Simulation summary

crystal & case & method & remark & result \\
\hline
BN(C(CH$_3$)(NCH$_3$))(CH$_3$) adsorbed at the (10$\bar{1}$5) facet of Ru & - & optB88-vdW//rev-vdW-DF2 & the same calculation in rev-vdW-DF2 missed its lab check & formation energy (against BH3(g), NH3(g), CH4(g) and H2(g)) 0.06 eV \\
one N atom replacing one O atom in a-InGaZnO$_4$ cooled at a rate of 3 K ps⁻¹ & parent site O, CN = 4: Ga 1.85 Å, Zn 2.03 Å, Zn 2.07 Å, Zn 2.09 Å, Fermi level: CBM, references: ½N$_2$, ½O$_2$ & DD-PBE0 & a learned potential made the glass; not checked against measurements, and a related check on crystals missed; one site in one model & formation energy (charge +1) 5.75 eV; formation energy (charge -1) 3.22 eV \\
Mo(110) with adsorbed cyclo-CCCCCH(O)CH & - & r²SCAN+rVV10//rev-vdW-DF2 & the same calculation in rev-vdW-DF2 missed its lab check & formation energy (against H2O(g), CH4(g) and H2(g)) 7.05 eV \\